First-principles data

amorphous In-Zn oxide (In:Zn = 2:1), O atom (neighbours In at 2.12 Å (which has 5 O), In at 2.18 Å (6 O), In at 2.22 Å (5 O), In at 2.23 Å (6 O); 2.38 Å from the defect) at an O vacancy (charge +2; the missing O was bonded to 3 In and 1 Zn; nearest metals Zn at 1.9 Å, In at 2.1 Å, In at 2.4 Å, In at 2.9 Å and In at 3.3 Å), 1 eV broadening, energy scale calibrated to ZnO's measured peak by r2SCAN with half a core hole (remark: not checked against measurements; a learned potential made the glass; includes a lasting rearrangement of the glass) → O K-edge XANES peak height (absolute cross section, peak 1 of 2) 1.20 Mb, peak absorption cross section at the oxygen K edge (2nd peak out of 2) 0.98 Mb
zircon-type ZrSiO4, complex formed by La incorporated on the Zr sublattice and a vacancy on the O sublattice, charge -2, spin 1/2, about Cs symmetry, nucleus: Zr with 7 O at 2.13 to 2.32 Å, with the most spin by HSE (remark: hardly checked against measurements for such a metal; much of the isotropic part may be the PAW potential's error; the isotropic part is numerically unsure by about 3 MHz; the orbital term is left out, and may be large; the isotropic part lacks core polarization) → A(⁹¹Zr) principal value (smallest in magnitude) 6.57 MHz, ⁹¹Zr principal hyperfine coupling constant of intermediate magnitude 30.2 MHz, largest-magnitude principal value of the ⁹¹Zr hyperfine tensor -39.3 MHz
reaction Ru(cymene)(chd)* → Ru(cyclo[C(CH(CH3)2)CHCHC(CH2)CHCH])(chd)* + H* on Ru(0001) precovered with 7.5 O per nm², 1.59 nm² cell, chd: 1,3-cyclohexadiene, cymene: p-cymene by r2SCAN+rVV10//rev-vdW-DF2 (remark: the same calculation in rev-vdW-DF2 missed its lab check on clean surfaces' barriers; includes a transfer of charge that depends on the cell, and is probably overstated) → energy barrier for the surface reaction from the adsorbed initial state 0.57 eV
dissociation of adsorbed cyclo[CH2CHCHCHCHCH] into adsorbed C6H6 and H on the Rh(100) surface by rev-vdW-DF2 (remark: this method missed its lab check; the saddle is mainly another motion than the bond's breaking) → energy barrier for the surface reaction from the adsorbed initial state 0.22 eV